| formula | space group | method | resistivity times mean free path along worst axis [×10⁻¹⁶ Ω m²] |
|---|---|---|---|
| YPdIn | Pnma | r²SCAN | 28.2 |
| rhombohedral SrPd<sub>6</sub>Al<sub>12</sub> | No. 166 | r²SCAN | 57.5 |
| monoclinic Nb<sub>2</sub>Pd<sub>4</sub>Au<sub>3</sub> | No. 12 | r²SCAN | 36.8 |
| orthorhombic La<sub>3</sub>P | No. 62 | r²SCAN+rVV10 | 39.7 |